First-principles data

## Ag3NiCu2Sn2 (Amm2)
HISS results
remark: doubtful: differences from other cells or methods may come from unequal k-meshes, smearings or other settings
average DOS within approximately ±0.2 eV of the Fermi level: 0.281 states/eV per atom

## CdO (Fm-3m), uniaxially strained by -2.4% along [001]
r²SCAN+D3(BJ) results
average DOS within approximately ±0.2 eV of the Fermi level: 0.030 states/eV per atom
E(ε) − E(0): 3.972 meV/atom
applied uniaxial stress (σ > 0 for tension): -4.222 GPa

## Pt3Mg (Pm-3m)
r²SCAN+rVV10 results
average DOS within approximately ±0.2 eV of the Fermi level: 0.841 states/eV per atom
Fermi-surface average of vF: 4.687 10⁵ m/s

## MnGaAl2 (I4/mmm)
LDA+SOC results
average DOS within approximately ±0.2 eV of the Fermi level: 0.462 states/eV per atom
largest atomic spin magnetic moment: 1.840 Bohr magnetons
magnitude of the largest atomic orbital magnetic moment: 0.007 Bohr magnetons

## SrMgAgSi2 (I-4m2)
DFT (PBEsol) results
average DOS within approximately ±0.2 eV of the Fermi level: 0.220 states/eV per atom
Hill-averaged shear modulus GH: 48.39 GPa
Hill-averaged Young's modulus: 117.2 GPa
C11: 121.8 GPa
C12: 32.43 GPa
C13: 41.28 GPa

## NiAu2Ga (Pmmm)
DFT (LDA) results
average DOS within approximately ±0.2 eV of the Fermi level: 0.606 states/eV per atom
Fermi-surface average of vF: 5.013 10⁵ m/s

## V3Ru (Fm-3m)
DFT (LDA) results
average DOS within approximately ±0.2 eV of the Fermi level: 0.538 states/eV per atom
Fermi-surface average of vF: 5.153 10⁵ m/s

## In3N2 (R-3m)
vdW-DF3-opt1 results
average DOS within approximately ±0.2 eV of the Fermi level: 0.149 states/eV per atom

## TiCu2Al (P2/m)
DFT (PBEsol) results
average DOS within approximately ±0.2 eV of the Fermi level: 0.850 states/eV per atom
Fermi-surface average of vF: 3.151 10⁵ m/s
intraband plasma frequency ωp (isotropic average): 4.606 eV
bulk resistivity × MFP, directional mean: 9.018 10⁻¹⁶ Ω m²

## LaRu2Ga2C (P4/mmm)
r²SCAN-L results
average DOS within approximately ±0.2 eV of the Fermi level: 0.570 states/eV per atom

## CaTiCu2Ge (I-4m2), at the lattice parameters of CaTiIr2Ge
hybrid DFT (HSE06) results
average DOS within approximately ±0.2 eV of the Fermi level: 0.334 states/eV per atom

## Y2Ni2Cu (Immm)
v2-sregTM results
average DOS within approximately ±0.2 eV of the Fermi level: 0.596 states/eV per atom

## TiW2Ru (Immm)
SOGGA results
average DOS within approximately ±0.2 eV of the Fermi level: 0.595 states/eV per atom
Fermi-surface average of vF: 5.324 10⁵ m/s

## ScLiZnAl (F-43m)
hybrid DFT (HSE06) results
average DOS within approximately ±0.2 eV of the Fermi level: 0.305 states/eV per atom
Fermi-surface average of vF: 7.321 10⁵ m/s
Hill-averaged shear modulus GH: 49.61 GPa
Hill-averaged Young's modulus: 120.7 GPa
C11: 113.4 GPa
C12: 49.48 GPa

## In2Al3Sb5 (R-3m)
DFT (LDA) results
average DOS within approximately ±0.2 eV of the Fermi level: 0.604 states/eV per atom

## Rh3Al2In (P4/mmm)
MS-PBEl results
average DOS within approximately ±0.2 eV of the Fermi level: 0.291 states/eV per atom